- C<sub>6</sub>HfTa<sub>4</sub>V<sub>3</sub> in P1: DFT (r2SCAN) calculated energy gap 0.0 eV
- CaSnO3 in R-3, Pd substituting for Ca, 1 in 6: r²SCAN+D3(BJ) M<sub>tot</sub> per cell 2 Bohr magnetons, largest atomic spin magnetic moment 1.356 Bohr magnetons